First-principles data

Fe1 Ir1 Ta1 Ti1 (F$\bar{4}$3m, #216) / DFT (r2SCAN) / Debye characteristic temperature from elastic data: 329.0 K
Au1 La2 Li1 O2 Se2 (P$\bar{4}$m2, #115) / DFT (PBEsol) / Debye characteristic temperature from elastic data: 269.2 K
Al1 As1 In1 P1 (P3m1, #156) / DFT (r2SCAN) / Debye characteristic temperature from elastic data: 343.6 K
Cl1 F3 Pd1 Tl2 (Amm2, #38) / WC / Debye characteristic temperature from elastic data: 145.4 K